Ba2GaSb2 in Ibam / r2SCAN+rVV10 / band centre from the Fermi level (filled shells, Sb 5s): -9.22 eV / electrons per atom (filled shells, Sb 5p): 4.3 / band centre from the Fermi level (filled shells, Sb 5p): -2.32 eV
La3P2S in P-3m1 / r2SCAN+rVV10 / band centre from the Fermi level (filled shells, S 3p): -4.36 eV
AsP4Sn5 in Immm / r2SCAN / band centre from the Fermi level (filled shells, As 4p): -3.44 eV / electrons per atom (filled shells, P 3p): 3.7 / band centre from the Fermi level (filled shells, P 3p): -3.51 eV
Pu2NiSb4 in P-4m2 / r2SCAN+rVV10 / band centre from the Fermi level (filled shells, Sb 5s): -9.17 eV / electrons per atom (filled shells, Sb 5p): 3.3 / band centre from the Fermi level (filled shells, Sb 5p): -2.62 eV
As3Ca2InPd4 in P-4m2 / r2SCAN / band centre from the Fermi level (filled shells, As 4s): -11.48 eV / electrons per atom (filled shells, As 4p): 3.9 / band centre from the Fermi level (filled shells, As 4p): -3.70 eV
GeLa2Se in C2/c / r2SCAN+rVV10 / band centre from the Fermi level (filled shells, Ge 4p): -0.92 eV / electrons per atom (filled shells, Se 4p): 4.6 / band centre from the Fermi level (filled shells, Se 4p): -3.50 eV
Cu2SnTe3 in Cc / r2SCAN+rVV10 / band centre from the Fermi level (filled shells, Te 5s): -12.04 eV / electrons per atom (filled shells, Te 5p): 4.5 / band centre from the Fermi level (filled shells, Te 5p): -3.60 eV
As3SiTe4Y8 in R-3m / r2SCAN+rVV10 / band centre from the Fermi level (filled shells, As 4p): -3.25 eV / electrons per atom (filled shells, Te 5s): 1.6 / band centre from the Fermi level (filled shells, Te 5s): -12.44 eV / electrons per atom (filled shells, Te 5p): 4.6 / band centre from the Fermi level (filled shells, Te 5p): -4.07 eV